Zr2In9 (P-3m1), Nb substituting for Zr, 1 in 6 by PBEsol => density of states within about 0.4 eV of the Fermi level 0.445 states/eV per atom
V4W3Mn (P4/mmm) by r2SCAN+rVV10 => density of states within about 0.2 eV of the Fermi level 0.578 states/eV per atom